1. polar orthorhombic (Pca21) HfO2 with Ni on 6.25% of the cation sites and compensating vacancies on 3.12% of the O sites, stress-free, one quasi-random Hf30Ni2O62 cell, single domain, axis 1 the long one and 3 along the polarization as counted from fluorite: r²SCAN+rVV10 (remark: not checked against measurements) piezoelectric coefficient d33 -1.1 pm/V, piezoelectric coefficient d31 -1.4 pm/V, piezoelectric coefficient d32 -1.9 pm/V, piezoelectric coefficient d15 -0.9 pm/V, piezoelectric coefficient d24 7.4 pm/V, film piezoelectric modulus d33,f under substrate clamping, along c -2.19 pm/V
2. bare W(110) surface, reaction Hf(NO3)4 → HfN4O12* (with its ring open) at a full inhibitor layer of acetic acid (bound by AcOH → C2H3O2* + ½ H2; 7.4 per nm²), 1.48 nm² supercell, gas pressure 10 Pa: transition-state theory on rev-vdW-DF2//r²SCAN+rVV10 (remark: not checked against measurements; a higher saddle may lie on the way; an unconfirmed saddle; its electronic state is in doubt; other bonds change too; the inhibitors move aside, over an unknown barrier; with estimated vibrations) log10(k_−1/s⁻¹) for the reverse step at 250 °C -4.4, log10 of the reactive uptake coefficient at 250 °C -3.3
3. pyrrole adsorbed on bare cubic TaN(100), distorted, adsorbed without dissociation, 0.65/nm²: vdW-DF2 (remark: the same calculation in r2SCAN+rVV10 missed its lab check; the thin slab distorts; the surface is metastable, as it has a lower form) E_ads (negative for stable adsorption) -1.22 eV
4. beryllium-substituted zincblende Al0.67Sc0.33N with a cation-site dopant fraction of 18.8% balanced by vacancies at 6.25% of the nitrogen positions, stress-free, Al23Sc16Be9N45 SQS supercell, one configuration: HSE06 on r²SCAN+rVV10 geometries (remark: this method missed its lab check) calculated Eg (counting any defect levels) 2.8 eV
5. dissociative electron ionisation of an isolated CrOBr3 molecule into CrOBr2⁺, atomic bromine and 2 outgoing electrons: CCSD(T)//ωB97X-D3(BJ) (remark: not checked against measurements; some of this molecule's thresholds have a large triples correction) thermochemical threshold at 0 K 11.93 eV
6. In-Ga-Zn oxide (amorphous, 3:2:1 metal atomic ratio), O atom (bonded to 1 In, 1 Ga and 1 Zn; 1.93 Å from the defect) at interstitial H (charge -1; as a hydroxyl; nearest metals Zn at 2.3 Å, In at 2.5 Å, Ga at 2.6 Å, In at 2.8 Å and In at 3.4 Å): r2SCAN meta-GGA (remark: such values missed their lab check; a learned potential made the glass; it may ionize in a larger cell; metals trap two of the electrons, and in HSE06 such forms are almost never as stable as charge +1) C_Q (e²qQ/h) of ¹⁷O 4.60 MHz, quadrupolar asymmetry parameter ηQ 0.26
7. polar Pca2₁ phase of HfO2 with 6.25 cat.% Al and compensating vacancies on 1.56% of O sites, ε = +2% (biaxial), (111) film, Hf30Al2O63 SQS supercell, uniform P reversal along the tetragonal-mediated path: HSE06 on r²SCAN+rVV10 geometries (remark: not checked against measurements; the tetragonal structure is distorted) ferroelectric switching barrier 42.7 meV per formula unit
8. dissociation of adsorbed CHNH2 into CNH2* and H* on Al-terminated θ-CuAl2(001): rev-vdW-DF2 r(C···H) of the scissile bond in the transition structure 1.99 Å, absolute value of the transition-state imaginary frequency, frozen slab 415 cm-1, Q_ads^TS (Bader, net) -1.63 e, change in forward activation energy on including zero-point energy -0.19 eV